- ZrHfMg$_{2}$O$_{6}$ (P4/mmm): revPBE (remark: doubtful) direction-averaged hole mass m$_{h}$ (harmonic mean) 1.667 m₀
- TiZrO$_{4}$ (Pmmm), +2% uniaxial strain parallel to [001]: GLLB-SC direction-averaged hole mass m$_{h}$ (harmonic mean) 2.927 m₀
- Li6O2ClBr (P4/mmm), +2% biaxial strain in the (001) plane, other dimensions held: DFT-PBEsol (remark: doubtful) direction-averaged hole mass m$_{h}$ (harmonic mean) 1.153 m₀
- gamma-Ca2SiO4 (Pnma), +1% biaxial strain in the (100) plane: DFT-PBEsol direction-averaged hole mass m$_{h}$ (harmonic mean) 3.495 m₀, strain-induced change in total energy 1.320 meV per atom, mean in-plane normal stress in the tension-positive convention 1.692 GPa
- In$_{2}$GeSiO$_{7}$ (Cm), +1.5% (001) biaxial strain: DFT-PBE (remark: doubtful) direction-averaged hole mass m$_{h}$ (harmonic mean) 1.578 m₀
- Ba$_{3}$GeTe$_{4}$ (Pm$\bar{3}$m): RPBE direction-averaged hole mass m$_{h}$ (harmonic mean) 0.442 m₀, VRH shear modulus G 17.04 GPa, Young's modulus E in the Hill approximation 42.90 GPa, C$_{11}$ 68.36 GPa, C$_{12}$ 10.24 GPa
- Nb$_{2}$LiKSe$_{4}$ (P$\bar{3}$m1): DFT-PBEsol direction-averaged hole mass m$_{h}$ (harmonic mean) 0.605 m₀
- TiZrHf$_{2}$O$_{8}$ (Cm), -1% (010) biaxial strain: DFT (r2SCAN) direction-averaged hole mass m$_{h}$ (harmonic mean) 2.746 m₀, strain-induced change in total energy 3.229 meV per atom, mean in-plane normal stress in the tension-positive convention -3.746 GPa
- Ba2SrTi3O9 (Pm), +2.4% biaxial strain in the (001) plane, other dimensions held: DFT (r2SCAN) (remark: doubtful) direction-averaged hole mass m$_{h}$ (harmonic mean) 1.294 m₀
- NbAlSr$_{2}$O$_{6}$ (P4/mmm): DFT-PBEsol (remark: doubtful) direction-averaged hole mass m$_{h}$ (harmonic mean) 1.215 m₀
- Al$_{2}$CdO$_{4}$ (Fd$\bar{3}$m), using the CdGa$_{2}$O$_{4}$ cell parameters: LAK (remark: doubtful) direction-averaged hole mass m$_{h}$ (harmonic mean) 0.801 m₀
- gaspéite (NiCO$_{3}$): DFT-PBEsol (remark: doubtful) direction-averaged hole mass m$_{h}$ (harmonic mean) 3.062 m₀
- InB$_{2}$P$_{3}$ (R3), +2% (11$\bar{2}$0) biaxial strain: DFT-PBEsol (remark: doubtful: the gap is so narrow that the bands may be inverted) direction-averaged hole mass m$_{h}$ (harmonic mean) 0.355 m₀
- Zn$_{2}$MgO$_{3}$ (Cmc2$_{1}$), -3% uniaxial strain parallel to [010]: PBEsol+D3(BJ) (remark: doubtful) direction-averaged hole mass m$_{h}$ (harmonic mean) 0.803 m₀
- Al$_{2}$SeS, two-dimensional structure: DFT-PBE direction-averaged hole mass m$_{h}$ (harmonic mean) 2.454 m₀, mean in-plane stiffness (2D Young's modulus) 73.69 N/m
- Sn$_{4}$S$_{5}$Se$_{3}$ (Cm), +1.6% strain along [100], no Poisson relaxation: DFT-PBEsol (remark: doubtful) direction-averaged hole mass m$_{h}$ (harmonic mean) 0.588 m₀
- Zn$_{3}$Mg$_{3}$SSe$_{5}$ (P3m1), using the Cd$_{3}$Zn$_{3}$SSe$_{5}$ cell parameters: DFT-PBE direction-averaged hole mass m$_{h}$ (harmonic mean) 0.421 m₀
- PbSi$_{4}$C$_{5}$ (R3m): DFT (r2SCAN) direction-averaged hole mass m$_{h}$ (harmonic mean) 0.595 m₀
- SnSi$_{4}$C$_{5}$ (R3m), +3% uniaxial strain parallel to [11$\bar{2}$0]: DFT-PBEsol direction-averaged hole mass m$_{h}$ (harmonic mean) 0.595 m₀, strain-induced change in total energy 11.66 meV per atom, longitudinal stress in uniaxial tension (+) or compression (−) 10.77 GPa
- SnPbSSe (Pm), -1% (001) biaxial strain: rev-vdW-DF2 direction-averaged hole mass m$_{h}$ (harmonic mean) 0.358 m₀, strain-induced change in total energy 1.544 meV per atom, mean in-plane normal stress in the tension-positive convention -0.895 GPa
- Ce2SrPbO6 (R3), -1% biaxial strain in the (11-20) plane: DFT-PBEsol direction-averaged hole mass m$_{h}$ (harmonic mean) 3.709 m₀, strain-induced change in total energy 1.598 meV per atom, mean in-plane normal stress in the tension-positive convention -1.373 GPa
- GaInN$_{2}$ (P3m1), +1.5% (11$\bar{2}$0) biaxial strain: DFT (r2SCAN) direction-averaged hole mass m$_{h}$ (harmonic mean) 0.194 m₀, strain-induced change in total energy 5.529 meV per atom, mean in-plane normal stress in the tension-positive convention 4.511 GPa
- AlGa$_{2}$N$_{3}$ (P3m1): DFT-PBE direction-averaged hole mass m$_{h}$ (harmonic mean) 0.585 m₀
- BiRb$_{6}$As (P4/mmm), external pressure of 4.5 GPa: PBE+D3(BJ) (remark: doubtful) direction-averaged hole mass m$_{h}$ (harmonic mean) 0.795 m₀